Ti replacing Hf paired with F replacing O (Ti_Hf–F_O) in HfZrO4 (HZO) [Pc] (polar orthorhombic phase, Hf and Zr in alternate (001) planes, charge 0, spin 1/2, on the O site with 2 Hf and 1 Zr at a mean 2.11 Å, about C1 symmetry, nucleus: F with 1 Ti at 2.15 Å, 1 Hf at 2.27 Å and 1 Zr at 2.29 Å, part of the defect, 2.15 Å from the atom with the most spin) was studied in hybrid DFT (HSE06) (remark: in a test radical the isotropic part was over 25% off the all-electron value), where its smallest-magnitude ¹⁹F HFC tensor principal component equals -12.1 MHz, its intermediate-magnitude principal value of the ¹⁹F hyperfine tensor equals -16.7 MHz, its ¹⁹F principal hyperfine coupling constant (largest in magnitude) equals 17.6 MHz and its core-polarization contribution to the isotropic ¹⁹F hyperfine constant equals -2.24 MHz. F on O's site next to F on O's site in HfO2 [Pca21] (charge -1, spin 1/2, on the O site with 3 Hf at a mean 2.10 Å and the O site with 4 Hf at a mean 2.18 Å, about C1 symmetry, nucleus: F with 3 Hf at 2.19 to 2.35 Å, 1 F at 2.24 Å and 3 O at 2.40 to 2.47 Å, part of the defect, 5.13 Å from the atom with the most spin) was studied in hybrid DFT (HSE06) (remark: this charge is never the stable one; the electron may be partly the host's own; in a test radical the isotropic part was over 25% off the all-electron value), where its smallest-magnitude ¹⁹F HFC tensor principal component equals -0.12 MHz, its intermediate-magnitude principal value of the ¹⁹F hyperfine tensor equals 0.52 MHz, its ¹⁹F principal hyperfine coupling constant (largest in magnitude) equals -2.04 MHz and its core-polarization contribution to the isotropic ¹⁹F hyperfine constant equals 0.06 MHz. F in an interstitial position paired with P replacing Si (F_i–P_Si) in 4H-silicon carbide (4H polytype, charge +1, spin 1/2, on the quasi-cubic site of Si, about C1 symmetry, nucleus: F with 1 Si at 1.64 Å, part of the defect, 2.02 Å from the atom with the most spin) was studied in hybrid DFT (HSE06) (remark: this charge is never the stable one; in a test radical the isotropic part was over 25% off the all-electron value), where its smallest-magnitude ¹⁹F HFC tensor principal component equals 553 MHz, its intermediate-magnitude principal value of the ¹⁹F hyperfine tensor equals 554 MHz, its ¹⁹F principal hyperfine coupling constant (largest in magnitude) equals 1008 MHz and its core-polarization contribution to the isotropic ¹⁹F hyperfine constant equals -94.0 MHz. Within hybrid DFT (HSE06), F in an interstitial position paired with W replacing In (F_i–W_In) in InGaZnO4 (IGZO) [P2/m] (Ga and Zn ordered in rows, charge +1, spin 1/2, on the In site with 6 O at a mean 2.19 Å, about Cs symmetry, nucleus: F with 2 In at 2.19 Å, 3 O at 2.21 to 2.46 Å and 1 Ga at 2.33 Å, part of the defect, 3.52 Å from the atom with the most spin) (remark: sensitive to the k-mesh; rough, as it's sensitive to the k-mesh; in a test radical the isotropic part was over 25% off the all-electron value) is found to have a smallest-magnitude ¹⁹F HFC tensor principal component of -1.13 MHz, an intermediate-magnitude principal value of the ¹⁹F hyperfine tensor of -3.93 MHz, a ¹⁹F principal hyperfine coupling constant (largest in magnitude) of -10.4 MHz and a core-polarization contribution to the isotropic ¹⁹F hyperfine constant of 2.76 MHz.